{"formula": "Pb2GeI6", "sg": "R-3m, No. 166", "xc": "r²SCAN+rVV10", "ΔHf [eV atom⁻¹]": -0.58}
{"formula": "Sn2Ti8Te", "sg": "C2/m, No. 12", "xc": "r2SCAN", "ΔHf [eV atom⁻¹]": -0.34}
{"formula": "In3MgLa12", "sg": "P4/mmm, No. 123", "xc": "r2SCAN", "ΔHf [eV atom⁻¹]": -0.30}
{"formula": "LaBi3O4I4", "sg": "Amm2", "xc": "r²SCAN+rVV10", "ΔHf [eV atom⁻¹]": -1.59}
{"formula": "TaCo4Al5", "sg": "P4/mmm", "xc": "r2SCAN", "ΔHf [eV atom⁻¹]": -0.49}
{"formula": "Zn2In2Ga", "sg": "P4/mbm", "xc": "r2SCAN", "ΔHf [eV atom⁻¹]": 0.11}
{"formula": "Ca6N3HBr2", "sg": "P-3m1, No. 164", "xc": "r2SCAN", "ΔHf [eV atom⁻¹]": -1.41}
{"formula": "UBiSrO2", "sg": "I4mm, No. 107", "xc": "r2SCAN", "ΔHf [eV atom⁻¹]": -2.57}
{"formula": "half-Heusler NiTbSb", "xc": "r2SCAN", "ΔHf [eV atom⁻¹]": -1.01}
{"formula": "Au2Ca6S", "sg": "P21/c, No. 14", "xc": "r2SCAN", "ΔHf [eV atom⁻¹]": -0.91}
{"formula": "PdIr4V5", "sg": "P4/mmm, No. 123", "xc": "r2SCAN", "ΔHf [eV atom⁻¹]": -0.49}
{"formula": "Np3SrCs4O12", "sg": "Im-3m, No. 229", "xc": "r2SCAN", "ΔHf [eV atom⁻¹]": -2.84}
{"formula": "NaCoCO7P", "sg": "P21, No. 4", "xc": "r²SCAN+U", "ΔHf [eV atom⁻¹]": -1.74}
{"formula": "Pt2Ni12Si7", "sg": "P-6, No. 174", "xc": "r2SCAN", "ΔHf [eV atom⁻¹]": -0.51}
{"formula": "Be2NpSi2", "sg": "P4/nmm, No. 129", "xc": "r2SCAN", "ΔHf [eV atom⁻¹]": -0.34}
{"formula": "YHf2Pt2", "sg": "I4/mmm", "xc": "r2SCAN", "ΔHf [eV atom⁻¹]": -0.99}
{"formula": "UCs6O6", "sg": "R-3, No. 148", "xc": "r²SCAN+rVV10", "ΔHf [eV atom⁻¹]": -2.21}
{"formula": "Li4TiTe3O12", "sg": "P2", "xc": "r2SCAN", "ΔHf [eV atom⁻¹]": -1.80}
{"formula": "CaTlKBr6", "sg": "P-31c, No. 163", "xc": "r²SCAN+rVV10", "ΔHf [eV atom⁻¹]": -1.46}
{"formula": "Al2Ga5Zn2", "sg": "Ima2, No. 46", "xc": "r2SCAN", "ΔHf [eV atom⁻¹]": 0.10}
{"formula": "AlGaCuLa", "sg": "R3m, No. 160", "xc": "r2SCAN", "ΔHf [eV atom⁻¹]": -0.48}
{"formula": "RbCdMnBr5", "sg": "C2/c", "xc": "r²SCAN+U+rVV10", "ΔHf [eV atom⁻¹]": -1.33}
{"formula": "Sn2Ag6Mg", "sg": "P42/mnm, No. 136", "xc": "r2SCAN", "ΔHf [eV atom⁻¹]": -0.01}
{"formula": "UCeBa2As4", "sg": "P2/m, No. 10", "xc": "r²SCAN+rVV10", "ΔHf [eV atom⁻¹]": -1.38}